Simulation summary

According to DFT (r2SCAN), hexagonal Al₂AsTe (space group P6₃/mmc) has a ρ_calc of 3.83 g/cm3, a ΔE vs. competing phases of 40 meV atom⁻¹ and a cohesive energy (E_coh) of 3.59 eV/atom.

According to DFT (r2SCAN), ScIr3C (space group Pm-3m) has a ρ_calc of 15.17 g/cm3, a ΔE vs. competing phases of 330 meV atom⁻¹, a cohesive energy (E_coh) of 6.87 eV/atom and a density of states at the Fermi level of 0.36 per eV per atom.

At the r2SCAN+U level, triclinic Li₃NiCoO₅ (space group P1̄) shows a ρ_calc of 4.59 g/cm3 and a ΔE vs. competing phases of 10 meV atom⁻¹.

According to DFT (r2SCAN), V2O2F (space group C2/c) has a ρ_calc of 4.78 g/cm3, a ΔE vs. competing phases of 25 meV atom⁻¹ and a cohesive energy (E_coh) of 5.85 eV/atom.

According to DFT (r2SCAN), triclinic ZrWO₄F₂ (space group P1) has a ρ_calc of 5.06 g/cm3, a ΔE vs. competing phases of 36 meV atom⁻¹ and a cohesive energy (E_coh) of 6.43 eV/atom.

At the DFT (r2SCAN) level, CsNpO4 (space group P4/nmm) shows a ρ_calc of 6.72 g/cm3 and a cohesive energy (E_coh) of 5.21 eV/atom.

According to r2SCAN+U, orthorhombic BaNiO₂ (space group Pmmm) has a ρ_calc of 6.15 g/cm3 and a ΔE vs. competing phases of 176 meV atom⁻¹.

At the DFT (r2SCAN) level, La2CuTiO6 (space group P21/m) shows a ρ_calc of 6.48 g/cm3, a ΔE vs. competing phases of 17 meV atom⁻¹ and a cohesive energy (E_coh) of 6.43 eV/atom.

At the r2SCAN+rVV10 level, Sr3SbI3 (space group Pm-3m) shows a ρ_calc of 4.35 g/cm3, a ΔE vs. competing phases of 9 meV atom⁻¹ and a cohesive energy (E_coh) of 3.61 eV/atom.

According to DFT (r2SCAN), tetragonal K₅Au₄Se₈Cl (space group P4/m) has a ρ_calc of 5.40 g/cm3, a ΔE vs. competing phases of 45 meV atom⁻¹ and a cohesive energy (E_coh) of 3.02 eV/atom.

According to DFT (r2SCAN), tetragonal EuNi₅InAs₂ (space group P4/mmm) has a ρ_calc of 8.54 g/cm3, a ΔE vs. competing phases of 21 meV atom⁻¹, a cohesive energy (E_coh) of 4.21 eV/atom and a density of states at the Fermi level of 0.62 per eV per atom.

According to r2SCAN+rVV10, trigonal Tl₆HgO₄ (space group P3̄m1) has a ρ_calc of 10.05 g/cm3, a ΔE vs. competing phases of 32 meV atom⁻¹ and a cohesive energy (E_coh) of 3.03 eV/atom.

According to DFT (r2SCAN), monoclinic ThTi₂N₄ (space group P2₁/m) has a ρ_calc of 6.77 g/cm3, a ΔE vs. competing phases of 77 meV atom⁻¹ and a cohesive energy (E_coh) of 6.60 eV/atom.

According to DFT (r2SCAN), cubic sodium ferrate (space group Fd3̄m) has a ρ_calc of 3.22 g/cm3, a ΔE vs. competing phases of 51 meV atom⁻¹ and a cohesive energy (E_coh) of 4.02 eV/atom.

At the r2SCAN+rVV10 level, rock-salt calcium oxide shows a ρ_calc of 3.41 g/cm3 and a cohesive energy (E_coh) of 5.81 eV/atom. Experiment gives it a density of 3.3 g/cm³ (lime, cubic) and a cohesive energy of 254 kcal/mol (six-coordinate structure).

At the DFT (r2SCAN) level, Gd3CoRh2Sn3 (space group P-62m) shows a ρ_calc of 9.69 g/cm3, a ΔE vs. competing phases of 40 meV atom⁻¹, a cohesive energy (E_coh) of 4.91 eV/atom and a density of states at the Fermi level of 0.49 per eV per atom.